| formula | space group | theory | D_calc [g/cm³] | E_hull (compound itself excluded from the hull) [meV/atom] | cohesive energy (E_coh) [eV per atom] | electronic density of states at the Fermi level N(EF) [per eV per atom] |
|---|---|---|---|---|---|---|
| ScCu4Al | F-43m | DFT (r2SCAN) | 6.62 | -16 | 4.17 | 0.12 |